Simulation summary

With PBEsol on r2SCAN geometries, we obtain for N-site Te at the (112̄0) prism-plane stacking fault in GaN (space group P6₃mc) (displacement vector 1/2[11̄01], charge state +1) (remark: not checked against measurements) a segregation energy (on the site nearest the fault plane, negative if bound) of -0.897 eV.
With LAK on r2SCAN geometries, we obtain for an O atom (bonded to 3 In at 2.05 to 2.18 Å) in amorphous In-Zn-O with In:Zn = 5:1 (defect-free quenched configuration #2) (remark: such values missed their lab check; a learned potential made the glass) a quadrupole coupling C_Q of ¹⁷O of 3.96 MHz.
Calculations on SiCl₄ on amorphous Al₂O₃ bearing 7.2 nm⁻² F (molecular adsorption, coverage 0.90 nm⁻²) with HSE06-D3//r2SCAN+rVV10 (remark: not checked against measurements; one small patch, and a learned potential made the glass; the surface is metastable, as it has a lower form) yield an adsorption energy (negative if bound) of -0.74 eV.
With r2SCAN + Landauer transport, we obtain for Ti substituting for Cu at the (211) twin boundary in θ-CuAl2 (boundary loaded with 1.36 solute atoms per nm²) (remark: this method missed its lab check on pure metals' clean boundaries; may include another fault beside the boundary; a lower, rearranged form isn't counted; may not be converged) a specific resistance added to the clean boundary's of 0.14 fΩ m², a specific resistance of 1.05 fΩ m², a mean electron reflection probability of 50.1 % and a Landauer conductance per area of 0.4750 ×10¹⁵ S/m².
Calculations on the gas-phase dissociation ZrCpCl → ZrCp + Cl with CCSD(T)//ωB97X-D3(BJ) (remark: not checked against measurements; a ground state's spin is unsure) yield a bond dissociation energy at 0 K of 5.66 eV.
Calculations on tetragonal (P42/nmc) Hf0.5Zr0.5O2 with Be on 9.38% of the cation sites and compensating vacancies on 4.69% of the O sites (stress-free, one quasi-random Zr15Hf14Be3O61 cell) with PBEsol (remark: the same calculation in r2SCAN+rVV10 missed its lab check; the tetragonal cell is distorted, and is tetragonal only on average) yield a mean static permittivity (at fixed strain) of 33.2, a lowest principal static permittivity (at fixed strain) of 24.0, a middle principal static permittivity (at fixed strain) of 33.3 and a highest principal static permittivity (at fixed strain) of 42.2.
Calculations on polar orthorhombic (Pca21) HfO2 with La on 6.25% of the cation sites and Mo on 3.12% of the cation sites (stress-free, one quasi-random Hf29La2MoO64 cell, uniform polarization reversal with the polar and spacer layers swapping roles) with PBEsol (remark: not checked against measurements) yield an energy of the reversed state relative to the start, with the dopants left in place of 4.0 meV per formula unit and a spontaneous polarization (half the charge switched along c) of 52.2 μC/cm².
With r2SCAN+rVV10, we obtain for the reaction WCl4* → WCl3* + Cl* (further dissociation; following WCl5 → WCl4* + Cl*; the grafted W is bonded to four W of the surface) on unpassivated W(110) surface (1.13 nm² supercell) a Bader charge of the reacting W atom at the transition state of 0.81 e and a Bader charge of the reacting Cl atom at the transition state of -0.62 e.
Calculations on the gas-phase dissociative ionization e⁻ + MgCpH → MgH + Cp⁺ + 2 e⁻ with B2GP-PLYP-D3(BJ)//ωB97X-D3(BJ) (remark: not checked against measurements) yield a thermochemical threshold energy at 0 K of 11.88 eV.
With RPBE//r2SCAN+rVV10, we obtain for the reaction Hf(hfac)4* + 4 H* (on O) → Hf vacancy holding 4 H + Hf(hfac)4(g) at a top Hf atom (originally bonded to 5 O) on clean surface of amorphous HfO₂ (1.19 nm² supercell) (remark: not checked against measurements; a state may be metastable; crowded by its periodic images; one patch of a glass that a learned potential made) a desorption energy of the etch product of -2.20 eV.
With r2SCAN+rVV10, we obtain for a freestanding Hf₀.₅Zr₀.₅O₂ membrane with (111) faces and 8 cation layers, derived from the monoclinic P21/c polymorph (alternating Hf and Zr planes, 4 O per surface per 49 Å² cell replaced by 2 F each) (remark: not checked against measurements) a mean cation Bader charge in cation layer 7 (counted from the face with the higher vacuum level) of 2.67 e and a mean cation Bader charge in cation layer 8 (counted from the face with the higher vacuum level) of 2.75 e.
Calculations on gaseous WF4Cl⁻ (triplet, anion of: chlorotetrafluorotungsten) with PBE0-D3(BJ)//ωB97X-D3(BJ) (remark: the singlet is spin-contaminated, so the true gap is probably about twice this) yield an electronic energy of the singlet relative to the triplet of 0.40 eV.
Calculations on Ta(C₂H₄)Br₄(ads) on Al₃Ta(110) with Al termination with rev-vdW-DF2 (remark: this method missed its lab check) yield a formation energy (against Ta(s), HBr(g), CH4(g) and H2(g)) of -3.44 eV.
Calculations on monoclinic (P21/c) ZrO2 with La on 3.12% of the cation sites and Cl on 1.56% of the anion sites (stress-free, one quasi-random Zr31LaO63Cl cell) with r2SCAN+rVV10 yield a mean Born effective charge of La of 4.36 e, a mean Born effective charge of Zr of 5.30 e, a mean Born effective charge of O of -2.66 e and a mean Born effective charge of Cl of -1.21 e.
Calculations on Mo incorporated on the Ge sublattice in rutile GeO₂ (space group P4₂/mnm) with HSE06 (remark: a charge may not be stable) yield a lowest stable charge of -1 e.
With r²SCAN, we obtain for an In atom (neighbours O at 2.03, 2.13, 2.14, 2.14 and 2.59 Å; nearest metal In at 3.15 Å; 5.29 Å from the defect) at an O vacancy holding one H (charge 0; as H on metal; the missing O was bonded to 2 In, 1 Ga and 1 Zn; nearest metals Ga at 1.8 Å, Zn at 1.8 Å, In at 2.3 Å, In at 3.5 Å and In at 3.6 Å) in a-InGaZnO₄ (cooling rate 270 K/ps) (remark: not checked against measurements; a learned potential made the glass; this method's Ga and In couplings were 30 to 70% too small in two measured radicals; the isotropic part lacks core polarization; this form is never the stable one in HSE06) an isotropic ¹¹⁵In hyperfine coupling of 281 MHz, a principal ¹¹⁵In hyperfine value (smallest in size) of 261 MHz, a principal ¹¹⁵In hyperfine value (middle in size) of 265 MHz and a principal ¹¹⁵In hyperfine value (largest in size) of 316 MHz.
Calculations on a H interstitial neighboring an O interstitial in zinc-blende SiGe (ordered alloy, charge state -1, Cs symmetry) with HSE06 at r2SCAN's lattice yield a bond length H-Si (at the defect, 64-site cell, one k-point) of 1.607 Å and a bond length O-Si (at the defect, 64-site cell, one k-point) of 1.635 Å.
Calculations on an O atom (bonded to 1 In and 3 Zn; 2.58 Å from the defect) at interstitial H (charge -1; as H on metal; nearest metals Zn at 1.8 Å, Zn at 1.9 Å, In at 2.1 Å, Zn at 2.9 Å and Zn at 3.0 Å) in amorphous In-Zn-O with In:Zn = 1:3 with HSE06 on r2SCAN geometries (remark: such values missed their lab check; a learned potential made the glass; usually not the lowest form at this charge) yield a quadrupole coupling C_Q of ¹⁷O of 3.24 MHz.
With HSE06, we obtain for H on S's site in free-standing monolayer 1T-ZrS2 (remark: a shallow level, mostly set by the cell's size; depends on the cell's size; such values missed their lab check) a transition level above valence band (+1/0) of 1.81 eV, a transition level below conduction band (+1/0) of 0.24 eV and a transition level relative to the vacuum level (+1/0) of -5.30 eV.
Calculations on a C atom (bonded to H, 2 C and Hf, and to Ru of the surface; one of 5 alike) of intact adsorbed HfCp2Me2 on uncovered (0001) face of ruthenium (surface coverage 0.99 nm⁻²) with PBEsol ΔSCF on r2SCAN+rVV10 geometries (remark: not checked against measurements; at best metastable, as a reacted form is lower) yield a core-level C 1s binding-energy shift (relative to C bonded to H, 2 C and Hf in gaseous HfCp2Me2, after adding the adsorbate-free surface's work function) of -0.14 eV.
Calculations on the reaction MoH2(EtCp)* → MoH(EtCp)* + H* on Mo(110) with rev-vdW-DF2 (remark: this method missed its lab check) yield an activation barrier from the adsorbed reactant of 0.28 eV.
With r2SCAN with HSE06 band edges, we obtain for an Al interstitial in alpha-quartz SiO₂ (space group P3₂21) (remark: a lower state may be missing; an unsure finite-size correction; the host's gap may be too narrow; the carriers probably lie mostly on the host's atoms) a transition level above valence band (+3/+1) of 3.35 eV and a transition level below conduction band (+3/+1) of 4.45 eV.
With optB88-vdW//rev-vdW-DF2, we obtain for Co₅B₁₆ (space group Pmma) (remark: not checked against measurements) a formation energy of -0.1 eV/atom.
Calculations on the reaction In(CH3)3(g) → In(CH3)2* + CH3* (dissociative adsorption) at two atoms of one trimer (bare As and bare As) on bare GaAs(111)B-(2×2) (1.66 nm² supercell) with rev-vdW-DF2//r2SCAN+rVV10 (remark: r2SCAN+rVV10 missed its lab check on barriers; other bonds change too) yield a reverse barrier of 0.58 eV.